Computed values

Task: estimate the PBEsol result for a (11-20) film of NiAs (about 7 Å thick, with Cr for the outermost Ni).
Answer: vacuum work function 4.6 eV

Task: estimate the optB86b-vdW result for an ultrathin sheet of ordered SnS₁.₅Se₀.₅ (Cm, no. 8) (2 monolayers).
Answer: computed min. direct gap 1.080 eV

Task: estimate the PBE result for IrTeSe (Cm, no. 8).
Answer: computed band gap 0.0 eV

Task: estimate the PET-OMat-S (machine-learned potential) result for Fe₄CoNi₃Al₈ (Pm3̄m, no. 221).
Answer: average volume per atom 12 A^3/atom

Q: What does r²SCAN give for NiAuIn₂ (C2/m, no. 12)?
A: The E_form is -0.2 eV/atom.

Task: estimate the SevenNet-l3i5 (machine-learned potential) result for Cd₃MgZn₂Te₆ (P31m, no. 157).
Answer: G_VRH 13.29 GPa, VRH-averaged elastic modulus E 35.63 GPa, ω_max(Γ) of the simulation cell 218.5 cm^-1, ΔE_mix vs. P3m1 CdZnTe₂ and P3m1 CdMgTe₂ -0.529 meV per atom, Voigt-Reuss-Hill Poisson ratio ν_VRH 0.340 and longitudinal acoustic velocity (polycrystalline average) 3.268 km s⁻¹

Q: What does PBE give for the (110) surface of chalcopyrite ZnGeP2 (I-42d) (3.9 Å film)?
A: The surface formation energy is 0.6 J m⁻².

Task: estimate the GFN1-xTB (tight binding) result for the Bi(Se) defect (site 2 of 4) in TaW₃Se₈ (Pmm2, no. 25) (dopant: Bi, 6.25%).
Answer: N(E) within ~0.4 eV of EF 0.216 states/eV per atom

Task: estimate the PBE result for Cd₂Sn₂AsP₃ (C2, no. 5).
Answer: computed energy gap between occupied and unoccupied states 0.046 eV

Task: estimate the WC result for Fe₆Sn₂GeSi₃ (P6̄m2, no. 187).
Answer: N(E) within ~0.4 eV of EF 0.898 states/eV per atom, DOS spin polarization near EF -62.08 % and highest spin moment of any atom 1.056 μB

Q: What does r2SCAN+D3(BJ) give for the B4 MgO(101̄0) surface (14.3 Å slab)?
A: The EA is 2.2 eV.
In experiments on MgO (rocksalt, Fm-3m), the electron affinity is 0.85 eV (300 K).

Q: What does vdW-DF-cx give for the Ag(Pt) defect in Ir₃Pt (Cmmm, no. 65) (1 of 8 replaced)?
A: The N(E) within ~0.4 eV of EF is 1.219 states/eV per atom.

Task: estimate the PBEsol result for PdAuSn₈ (C222, no. 21).
Answer: N(E) within ~0.2 eV of EF 0.420 states/eV per atom

Q: What does rSCAN give for a neutral Ti-on-Sr antisite in tetragonal SrTiO3 (I4/mcm) (40-atom cell) (remark: doubtful: the moment doesn't fit the electron count, so bands are partly filled on this k-mesh)?
A: The total magnetization of the cell is 0.621 μB and the highest spin moment of any atom is 0.819 μB.

Task: estimate the PBE result for a neutral F vacancy in matlockite-type BaFCl (P4/nmm) (24-atom cell).
Answer: total magnetization of the cell 1 μB and highest spin moment of any atom 0.027 μB

Task: estimate the LDA result for the SnSi₂CGe₂(100) surface (Imm2, no. 44) (5.6 Å slab).
Answer: N(E) within ~0.2 eV of EF 0.312 states/eV per atom

Q: What does LDA give for a (010) film of PdSn (about 8 Å thick, with Au for the outermost Pd)?
A: The N(E) within ~0.2 eV of EF is 0.417 states/eV per atom.

Q: What does r2SCAN+D4 give for a neutral H interstitial in Bi2O2Se (I4/mmm) (25-atom cell)?
A: The computed widest band gap in the vicinity of the Fermi level is 0.986 eV and the computed energy gap between occupied and unoccupied states is 0.000 eV.

Task: estimate the PBE result for Sb₂AsPF (C2/m, no. 12).
Answer: N(E) within ~0.4 eV of EF 0.165 states/eV per atom

Task: estimate the r²SCAN result for the Sn(Si) (q = 0) defect (next to 2 C) in SnSi₃CGe₃ (Pmm2, no. 25) (pure-element reservoirs, 32-atom supercell).
Answer: formation energy 0.0 eV

Q: What does r2SCAN+rVV10 give for the Zr(Sc) defect in ScGaAlInO₆ (R3, no. 146) (1 of 4 replaced)?
A: The energy of substitution is 2.1 eV.

Q: What does LDA give for a sheet of gamma-InSe (R3m) (1 layer)?
A: The cleavage energy Ecl is 0.2 J m⁻².

Q: What does PBEsol give for a film, in (001) orientation, of Ta₂NbGe₄Si₂ (around 13 Å in thickness, indices relative to the ordered structure's axes)?
A: The N(E) within ~0.2 eV of EF is 0.679 states/eV per atom.

Q: What does PBEsol give for the CoFe(112̄0) surface (R3̄m, no. 166) (8.7 Å slab) (remark: doubtful)?
A: The N(E) within ~0.2 eV of EF is 1.178 states/eV per atom.